Computed values

Crystal; Symmetry; Case; Method; Remark; Electron band mass [m_e]; experiment
rhombohedral In6WO12; R-3, no. 148; -; TPSS; -; 0.24; -
rhombohedral In7Te10; R32, no. 155; P = 3 GPa; r²SCAN; -; 0.40; -
orthorhombic BeAsP; Pna21, no. 33; -; GLLB-SC; -; 0.46; -
hexagonal PtSSe; P63mc, no. 186; at the lattice parameters of HfSSe; SCAN+rVV10; -; 0.34; -
cubic ordered TiRhSb0.75As0.25; P-43m, no. 215; -; GGA-PBEsol; -; 0.62; -
cubic ordered Ga0.25Al0.75P; P-43m, no. 215; -; GGA-PBEsol; -; 0.41; -
orthorhombic C4H10NO5Re; Pca21, no. 29; P = 1.5 GPa; HSE06+D3; doubtful; 8.79; -
rhombohedral La2PbI2; R-3m, no. 166; biaxially strained by +1% in the (001) plane; PBEsol+D3(BJ); doubtful; 0.33; -
tetragonal lanthanum vanadate; I41/amd, no. 141; -; optB88-vdW; -; 1.24; -
In2HfBr2I4; C2/m; -1.5% biaxial strain in the (100) plane; HSE06; doubtful; 1.02; -
CaC2; I4/mmm; +4.5% biaxial strain in the (001) plane, other dimensions held; mBJ; -; 0.52; -
orthorhombic lutetium tantalate; Cmc21, no. 36; +2% axial strain in the [001] direction; LAK; -; 1.64; -
orthorhombic Ge2H6O2S; Cmcm, no. 63; -; r²SCAN+D3(BJ); -; 0.78; -
tetragonal Cu2AlBSe4; I-4, no. 82; -; PBEsol+D3; -; 0.21; -
triclinic C18H10Cl2O2Se2; P-1, no. 2; -; HSE06+D3; doubtful; 5.23; -
monoclinic C10H8N2S2; P21/c, no. 14; P = 1 GPa; rVV10; -; 1.38; -
orthorhombic ordered Cd0.5Hg0.5S; Pna21, no. 33; -; GGA-PBEsol; doubtful: the gap is so narrow that the bands may be inverted; 0.04; -
triclinic C6Al2Cl10N2S4; P-1, no. 2; +2% axial strain in the [001] direction; LDA; doubtful; 2.31; -
hexagonal K2NaBi; P63/mmc, no. 194; -; r²SCAN+D4; -; 0.10; -
tetragonal NaAlSe2; I-42d, no. 122; at the lattice parameters of AgAlSe2; HSE06; -; 0.25; -
orthorhombic K2SI3Br3; Fmm2, no. 42; -; mTASK; -; 0.37; -
Zn3InAlSe6; R3; -1.5% biaxial strain in the (0001) plane; r²SCAN; -; 0.18; -
monoclinic AlNbO4; C2/m; +1.6% uniaxial strain along [010]; GGA-PBEsol; doubtful; 1.26; -
monoclinic ordered AlTa0.5Nb0.5O4; Cm, no. 8; -; revTPSS; -; 1.43; -
C4H10O; P1; -; HSE06+D3(BJ); doubtful: the cell isn't fully relaxed; 2.17; -
rhombohedral Sr2PI; R-3m, no. 166; at the lattice parameters of Sr2AsI; GGA-PBEsol; -; 0.44; -
cubic ordered Cs0.25Li0.75TaO3; Im-3, no. 204; -; vdW-DF-cx; -; 0.47; -
orthorhombic Ba2SnSeS6; Pmn21, no. 31; -; GGA-PBEsol; -; 1.07; -
monoclinic C2H6Zn; P21/c, no. 14; P = 1 GPa; rVV10; -; 0.68; -
triclinic SnPbCd2Br4I4; P-1, no. 2; (100) biaxial strain, ε_∥ = +2.25%, ε_⊥ = 0; r²SCAN+rVV10; -; 0.39; -
wurtzite aluminum arsenide; -; -2% axial strain in the [0001] direction; rVV10; -; 0.18; unstrained AlAs (F-43m): electron mass 0.35 m_e (density-of-states, approximate)
tetragonal ordered PbS0.25Se0.5Te0.25; P4/mmm, no. 123; -; r²SCAN; -; 0.15; -